First-principles data

Task: estimate the DFT (PBEsol) result for Hf0.5Zr0.5O2 (polar orthorhombic, Pca2_1) co-doped with Y on 6.25% and Gd on 6.25% of cation sites, with charge-compensating vacancies on 3.12% of the O sublattice (σ = 0, Hf14Zr14Y2Gd2O62 SQS (one configuration), monodomain, direction 1 = longest axis, direction 3 = +P defined from the fluorite structure) (remark: not checked against measurements).
Answer: elastic stiffness constant C44 69 GPa, elastic stiffness constant C55 57 GPa and elastic stiffness constant C66 94 GPa